ωB97M-V/SMD//B3LYP-D4 predicts that Si–Ge bond cleavage in Si(GeH$_3$)$_2$(OH)-GeH$_3$ (a cluster model of SiGe) by F⁻ in aqueous solution (3 additional explicit H₂O, etchant at 1 mol L⁻¹, associative reaction path) (remark: this method missed its lab check; no saddle was found, so a constrained structure stands in for it) has an electronic energy of TS2 (Si-Ge bond cleavage) relative to the separated reactants of -30.6 kJ mol⁻¹. ωB97M-V/SMD//B3LYP-D4 gives the aqueous oxidation of the Ge-Si bond of Ge(SiH3)(OH)2-SiH3 (a cluster model of SiGe) by HO2⁻ (no further explicit waters, etchant at 1 mol/L, multistep oxidation) (remark: this method missed its lab check; no saddle was found, so a constrained structure stands in for it; with so few waters the separated reactants lie too high, so the etchant seems too reactive) an electronic energy of TS2 (Ge-Si bond cleavage) relative to the separated reactants of -70.5 kJ mol⁻¹. ωB97M-V/SMD//B3LYP-D4 gives the aqueous cleavage of the Ge-Si bond of GeH(SiH3)F-SiH3 (a cluster model of SiGe) by F⁻ (3 further explicit waters, etchant at 1 mol/L, associative path) (remark: this method missed its lab check; no saddle was found, so a constrained structure stands in for it) an electronic energy of the second transition state relative to the separated reactants (Ge-O forms and Ge-Si breaks) of 75.2 kJ/mol. ωB97M-V/SMD//B3LYP-D4 predicts that the aqueous wet-etch step in which HF breaks the Si-Br bond of SiH$_2$(SiH$_3$)-Br (a cluster model for silicon previously etched with a halogen) (3 additional explicit H₂O, etchant at 1 mol L⁻¹, associative reaction path) (remark: this method missed its lab check; no saddle was found, so a constrained structure stands in for it) has an electronic energy of TS2 (Si-Br bond cleavage) relative to the separated reactants of -22.1 kJ mol⁻¹. ωB97M-V/SMD//B3LYP-D4 predicts that the aqueous oxidation of the Ge-Si bond of Ge(SiH3)F2-SiH3 (a cluster model of SiGe) by peracetic acid (3 further explicit waters, etchant at 1 mol/L, multistep oxidation) (remark: this method missed its lab check; no saddle was found, so a constrained structure stands in for it) has an electronic energy of TS2 (Ge-Si bond cleavage) relative to the separated reactants of -2.8 kJ mol⁻¹. ωB97M-V/SMD//B3LYP-D4 gives the reaction of OH⁻ with Ge(GeH$_3$)$_2$(OH)-H (a germanium cluster model) in water that breaks the Ge–H bond (3 additional explicit H₂O, etchant at 1 mol L⁻¹, associative reaction path) (remark: this method missed its lab check; no saddle was found, so a constrained structure stands in for it) an electronic energy of TS2 (Ge-H bond cleavage) relative to the separated reactants of 36.6 kJ mol⁻¹. ωB97M-V/SMD//B3LYP-D4 gives the aqueous cleavage of the Si-Ge bond of SiH(SiH3)2-GeH3 (a cluster model of SiGe) by HF (3 further explicit waters, etchant at 1 mol/L, associative path) (remark: this method missed its lab check; no saddle was found, so a constrained structure stands in for it) an electronic energy of TS2 (Si-Ge bond cleavage) relative to the separated reactants of 68.7 kJ mol⁻¹. ωB97M-V/SMD//B3LYP-D4 predicts that the aqueous cleavage of the Si-Si bond of SiH(GeH3)(SiH3)-SiH3 (a cluster model of SiGe) by F⁻ (3 further explicit waters, etchant at 1 mol/L, associative path) (remark: this method missed its lab check; no saddle was found, so a constrained structure stands in for it) has a second-transition-state electronic energy ΔE measured from the isolated reactants (Si–Si bond scission) of 48.2 kJ mol⁻¹.